Computed values

a-Si3N4 with an areal density of 4.3 per nm² for NH2 and 4.3 per nm² for NH, reaction [C2H3O2]* + Ru(PhEt)(Et-chd) → [C2H3O2]Ru(PhEt)* + Et-chd (Ru(PhEt)(Et-chd) = (1-ethyl-1,4-cyclohexadiene)(ethylbenzene)ruthenium) at a full inhibitor layer of acetic acid (bound by AcOH + NH2* → C2H3O2* + NH3; 4.3 per nm²), 1.16 nm² periodic slab, gas held at 10 Pa / transition-state theory on r2SCAN+rVV10 (remark: not checked against measurements; crowded by its periodic images; from a constrained structure, not a true saddle; its edge-sharing tetrahedra may be unusually reactive; one patch of a glass that a learned potential made; the products lie above the transition state; the slab has a lower form; with estimated vibrations) / Arrhenius activation energy of the reaction from the adsorbed state (250 °C): 2.61 eV / log10 of the prefactor of the reaction from the adsorbed state in s⁻¹ (250 °C): 15.5 / log10 of the rate constant of the reaction from the adsorbed state in s⁻¹ (250 °C): -9.6
bare (001) surface of C54-TiSi2, surface Ti atom (bonded to 8 Si, and to Cl and Al of the adsorbate; 0.1 Å above the adsorbate-free surface's top heavy atom) beside intact adsorbed AlCl3, surface coverage 0.64 nm⁻² / PBEsol ΔSCF on r2SCAN+rVV10 geometries (remark: its lab check passed, but had no case like this; the thin slab distorts; the surface is metastable, as it has a lower form; at best metastable, as a reacted form is lower; a bond of the surface opens) / core-level Ti 2p3/2 binding-energy shift (relative to the substrate's own line): 0.77 eV
gaseous CoMe(CO)3, name: tricarbonyl(methyl)cobalt / ωB97M-V//ωB97X-D3(BJ) / Co 3d share of the extra electron's orbital in the relaxed anion: 70 % / C 2p share of the extra electron's orbital in the relaxed anion: 13 % / O 2p share of the extra electron's orbital in the relaxed anion: 7 % / C 2s share of the extra electron's orbital in the relaxed anion: 4 % / root-mean-square radius of the extra electron's orbital in the relaxed anion: 1.4 Å
bare (0001) face of cobalt, reaction HfCp(NMe2)3 → Hf(NMe2)3* + C5H5* (HfCp(NMe2)3 = (cyclopentadienyl)tris(dimethylamido)hafnium), 0.84 nm² supercell / RPBE//r2SCAN+rVV10 (remark: not checked against measurements) / reaction energy (from the separated reactants to the adsorbed products, with the surface annealed): 0.46 eV